First-principles data

When monoclinic P21/c ZrO2 doped with 6.25% Sn on the cation sites (epitaxially strained to the (001) plane of the polar phase at -2% biaxial strain, in its own lowest-energy orientation, single Zr30Sn2O64 SQS) is calculated with r2SCAN+rVV10, the mean Born effective charge of Sn is 4.61 e, the mean Born effective charge of Zr is 5.30 e and the mean Born effective charge of O is -2.63 e.